Calculated properties

* cobalt hafnium germanide (Co2HfGe) (Fm-3m): r2SCAN formation energy from the elements -0.4 eV atom⁻¹
* hafnium triselenide (P21/m): r²SCAN+rVV10 formation energy from the elements -1.2 eV atom⁻¹